rock salt AlN with Be on 12.5% of the cation sites and Si on 12.5% of the cation sites (stress-free, one quasi-random Al36Be6Si6N48 cell) was studied in r2SCAN meta-GGA (remark: the same calculation in HSE06 missed its lab check), where its calculated band gap (counting any defect levels) equals 4.5 eV. Within DFT-LDA, the anatase phase of TiO<sub>2</sub> (epitaxial (001) film, -3% in-plane biaxial strain, I41/amd symmetry) (remark: not checked against measurements; its symmetry isn't settled) is found to have a calculated band gap of 2.5 eV. a rutile TiO<sub>2</sub> supercell (16 formula units) containing 1 oxygen vacancy and 2 Al substituting for Ti (lowest arrangement found, (100) film at 0% biaxial strain, space group Fmm2) was studied in HSE06 on r2SCAN+rVV10 geometries (remark: not checked against measurements; functionals give different space groups), where its calculated band gap equals 3.5 eV. Within HSE06 on r2SCAN+rVV10 geometries, layered hexagonal phase of Al<sub>0.67</sub>Sc<sub>0.33</sub>N with a boron cation fraction of 16.7%, constrained to stay flat (epitaxially strained to the (0001) plane of the wurtzite phase at +2% biaxial strain, single Al<sub>24</sub>Sc<sub>16</sub>B<sub>8</sub>N<sub>48</sub> SQS) (remark: this method missed its lab check) is found to have a calculated band gap (counting any defect levels) of 2.9 eV. Within HSE06 on r2SCAN+rVV10 geometries, t-ZrO<sub>2</sub> (space group P42/nmc) with uncompensated vacancies on 1.56% of the O sublattice (unstrained Zr<sub>32</sub>O<sub>63</sub> supercell) (remark: not checked against measurements) is found to have a calculated band gap (counting any defect levels) of 2.2 eV. a superlattice built from repeated rutile TiO<sub>2</sub>/GeO<sub>2</sub> (100) bilayers (3/1 cation-plane stacking, zero stress, P2/m symmetry) was studied in DD-PBE0 on r2SCAN+rVV10 geometries (remark: not checked against measurements), where its calculated band gap equals 3.0 eV. Within HSE06 on r2SCAN+rVV10 geometries, tetragonal (P42/nmc) HfO2 with Ti on 12.5% of the cation sites (clamped to the polar phase's (111) plane at 0% biaxial strain, in its own lowest orientation, one quasi-random Hf28Ti4O64 cell) (remark: not checked against measurements; the tetragonal cell is distorted, and is tetragonal only on average) is found to have a calculated band gap (counting any defect levels) of 5.0 eV. tetragonal (P42/nmc) HfO2 with Sc on 6.25% of the cation sites and compensating vacancies on 1.56% of the O sites (clamped to the polar phase's (111) plane at -3% biaxial strain, in its own lowest orientation, one quasi-random Hf30Sc2O63 cell) was studied in HSE06 on r2SCAN+rVV10 geometries (remark: not checked against measurements; the tetragonal cell is distorted, and is tetragonal only on average), where its calculated band gap (counting any defect levels) equals 5.5 eV. P21/c ZrO<sub>2</sub> with 6.25% of the cations replaced by Ti (coherent with the (001) plane of the polar phase at +3% biaxial strain, in its own most stable orientation, one SQS supercell (Zr<sub>30</sub>Ti<sub>2</sub>O<sub>64</sub>)) was studied in DFT-LDA (remark: not checked against measurements), where its calculated band gap (counting any defect levels) equals 3.0 eV. AlN (wurtzite), Mg content 8.33% and Ti content 8.33% of cation sites ((0001) film, in-plane biaxial strain +2%, a single quasi-random Al<sub>40</sub>Mg<sub>4</sub>Ti<sub>4</sub>N<sub>48</sub> configuration) was studied in HSE06 on r2SCAN+rVV10 geometries (remark: this method missed its lab check), where its calculated band gap (counting any defect levels) equals 3.1 eV. perovskite-phase SrTiO<sub>3</sub> ((001) film at +3% biaxial strain, space group Ima2) was studied in DD-PBE0 on r2SCAN+rVV10 geometries (remark: not checked against measurements), where its calculated band gap equals 4.0 eV. wurtzite Al<sub>0.75</sub>Sc<sub>0.25</sub>N alloyed with Y at 4.17% of the cation sites (cell and ions relaxed to zero stress, single Al<sub>34</sub>Sc<sub>12</sub>Y<sub>2</sub>N<sub>48</sub> SQS cell) was studied in HSE06 on r2SCAN+rVV10 geometries (remark: this method missed its lab check), where its calculated band gap (counting any defect levels) equals 4.7 eV. the tetragonal P42/nmc phase of ZrO<sub>2</sub> with La (12.5% of cation sites) and Ce (6.25% of cation sites), charge-balanced by vacancies on 3.12% of the O sublattice (cell and ions relaxed to zero stress, single Zr<sub>26</sub>La<sub>4</sub>Ce<sub>2</sub>O<sub>62</sub> SQS cell) was studied in r2SCAN+rVV10 (remark: not checked against measurements; the tetragonal cell is distorted, and is tetragonal only on average), where its calculated band gap (counting any defect levels) equals 2.2 eV. Within rev-vdW-DF2 with spin-orbit coupling, a bilayer of H-WSTe (Te-W-S from the bottom) on WSe2 in AbA CbC stacking (sites lettered from the bottom, anions in capitals, strained to a common lattice) (remark: not checked against measurements) is found to have a calculated band gap of 0.8 eV. Within HSE06 on r2SCAN+rVV10 geometries, wurtzite Al<sub>0.75</sub>Sc<sub>0.25</sub>N alloyed with Y at 8.33% of the cation sites ((0001) film, in-plane biaxial strain -3%, a single quasi-random Al<sub>32</sub>Sc<sub>12</sub>Y<sub>4</sub>N<sub>48</sub> configuration) (remark: this method missed its lab check) is found to have a calculated band gap (counting any defect levels) of 4.6 eV. Within HSE06 hybrid DFT, wurtzite Al<sub>0.67</sub>Sc<sub>0.33</sub>N alloyed with Lu at 12.5% of the cation sites (cell and ions relaxed to zero stress, single Al<sub>26</sub>Sc<sub>16</sub>Lu<sub>6</sub>N<sub>48</sub> SQS cell) (remark: this method missed its lab check) is found to have a calculated band gap (counting any defect levels) of 4.3 eV. Within r2SCAN meta-GGA, m-ZrO<sub>2</sub> (space group P21/c) with uncompensated oxygen vacancies at 1.56% of oxygen sites (constrained to polar-phase (001) (ε<sub>biaxial</sub> = 0%), own most stable orientation, Zr<sub>32</sub>O<sub>63</sub> per cell) (remark: not checked against measurements) is found to have a calculated band gap (counting any defect levels) of 1.5 eV. (Sr, H) co-doped anatase TiO<sub>2</sub> (1 Sr_Ti + 2 H_i in 16 f.u.) (stress-free C2 structure, lowest-energy arrangement identified) was studied in HSE06 on r2SCAN+rVV10 geometries (remark: not checked against measurements), where its calculated band gap equals 3.7 eV. Ca,Nb-codoped polar orthorhombic Hf<sub>0.5</sub>Zr<sub>0.5</sub>O<sub>2</sub> (Pca2₁) with 6.25% Ca and 12.5% Nb on the cation sites (stress-free boundary conditions, one quasirandom Hf<sub>13</sub>Zr<sub>13</sub>Nb<sub>4</sub>Ca<sub>2</sub>O<sub>64</sub> simulation cell, whole-cell polarization switching that swaps polar and spacer layers) was studied in HSE06 on r2SCAN+rVV10 geometries, where its calculated band gap (at the transition state) equals 4.6 eV. ZrO<sub>2</sub>:Ce (Pca2₁, Ce on 6.25% of cation sites) ((111) film, in-plane biaxial strain +3%, a single quasi-random Zr<sub>30</sub>Ce<sub>2</sub>O<sub>64</sub> configuration) was studied in HSE06 on r2SCAN+rVV10 geometries (remark: not checked against measurements), where its calculated band gap (counting any defect levels) equals 3.9 eV. Within GGA-PBEsol, AlN (wurtzite), Be content 16.7% and Zr content 16.7% of cation sites (cell and ions relaxed to zero stress, single Al<sub>32</sub>Be<sub>8</sub>Zr<sub>8</sub>N<sub>48</sub> SQS cell) (remark: the same calculation in HSE06 missed its lab check) is found to have a calculated band gap (counting any defect levels) of 2.2 eV. monoclinic (P21/c) HfO2 with Fe on 12.5% of the cation sites and compensating vacancies on 3.12% of the O sites (stress-free, one quasi-random Hf28Fe4O62 cell) was studied in HSE06 hybrid DFT (remark: not checked against measurements), where its calculated band gap (counting any defect levels) equals 3.8 eV. Within r2SCAN meta-GGA, wurtzite GaN alloyed with La at 16.7% of the cation sites ((0001) film, in-plane biaxial strain +1%, a single quasi-random Ga<sub>40</sub>La<sub>8</sub>N<sub>48</sub> configuration) (remark: the same calculation in HSE06 missed its lab check) is found to have a calculated band gap (counting any defect levels) of 1.6 eV. Within HSE06 on r2SCAN+rVV10 geometries, HfO<sub>2</sub> in the polar orthorhombic Pca2_1 structure doped with Sn at 6.25% of cation sites and containing uncompensated O vacancies at 1.56% of O sites (0 GPa, one Hf<sub>30</sub>Sn<sub>2</sub>O<sub>63</sub> quasirandom supercell, spatially uniform +P to −P switching, cross-plane oxygen motion through Pbcm) is found to have a calculated band gap (at the transition state) of 3.9 eV. Within HSE06 hybrid DFT, the P21/c monoclinic phase of ZrO<sub>2</sub> with Si dopants on 6.25% of cation sites and Sn co-dopants on 6.25% (cell and ions relaxed to zero stress, single Zr<sub>28</sub>Si<sub>2</sub>Sn<sub>2</sub>O<sub>64</sub> SQS cell) (remark: not checked against measurements; a more distorted form of the stress-free monoclinic phase is lower) is found to have a calculated band gap (counting any defect levels) of 5.3 eV. Within DD-PBE0 on r2SCAN+rVV10 geometries, Al-substituted rutile TiO<sub>2</sub> with interstitial hydrogen (8-f.u. supercell, 1 Al_Ti, 1 H_i) (lowest-energy configuration found, (110) film coherently strained to MoO<sub>2</sub>, space group P1) (remark: not checked against measurements) is found to have a calculated band gap of 3.8 eV. monolayer PtS<sub>2</sub> supported on a monolayer of polar α-phase In<sub>2</sub>Se<sub>3</sub> (commensurate 2×2/√3×√3 heterobilayer, twist angle 30°, strain applied to the polar layer, whose dipole points at PtS<sub>2</sub> on its 4-fold coordinated face) was studied in rev-vdW-DF2 (remark: not checked against measurements), where its calculated band gap equals 0.7 eV. charge-compensated Ga-doped tetragonal Hf<sub>0.5</sub>Zr<sub>0.5</sub>O<sub>2</sub> (P42/nmc) with Ga on 18.8% of cation sites and vacancies on 4.69% of O sites (cell and ions relaxed to zero stress, single Hf<sub>13</sub>Zr<sub>13</sub>Ga<sub>6</sub>O<sub>61</sub> SQS cell) was studied in HSE06 on r2SCAN+rVV10 geometries (remark: not checked against measurements; the tetragonal cell is distorted, and is tetragonal only on average), where its calculated band gap (counting any defect levels) equals 5.5 eV. Within HSE06 on r2SCAN+rVV10 geometries, rock salt-type GaN:Ca,Zr (4.17% Ca, 4.17% Zr, relative to all cations) (cell and ions relaxed to zero stress, single Ga<sub>44</sub>Ca<sub>2</sub>Zr<sub>2</sub>N<sub>48</sub> SQS cell) (remark: this method missed its lab check) is found to have a calculated band gap (counting any defect levels) of 1.9 eV. Within HSE06 hybrid DFT, charge-compensated Ca-doped tetragonal ZrO<sub>2</sub> (P42/nmc) with Ca on 9.38% of cation sites and vacancies on 4.69% of O sites (cell and ions relaxed to zero stress, single Zr<sub>29</sub>Ca<sub>3</sub>O<sub>61</sub> SQS cell) (remark: not checked against measurements; the tetragonal cell is distorted, and is tetragonal only on average) is found to have a calculated band gap (counting any defect levels) of 5.7 eV. Al,F-codoped polar orthorhombic HfO<sub>2</sub> (Pca2₁) with Al on 6.25% of cation sites and F on 3.12% of anion sites (cell and ions relaxed to zero stress, single Hf<sub>30</sub>Al<sub>2</sub>O<sub>62</sub>F<sub>2</sub> SQS cell) was studied in HSE06 hybrid DFT (remark: not checked against measurements), where its calculated band gap (counting any defect levels) equals 6.2 eV. Within HSE06 on r2SCAN+rVV10 geometries, Cr-doped m-ZrO<sub>2</sub> (P21/c), 6.25 cat% Cr, with 1.56% compensating O vacancies (cell and ions relaxed to zero stress, single Zr<sub>30</sub>Cr<sub>2</sub>O<sub>63</sub> SQS cell) (remark: not checked against measurements) is found to have a calculated band gap (counting any defect levels) of 4.0 eV.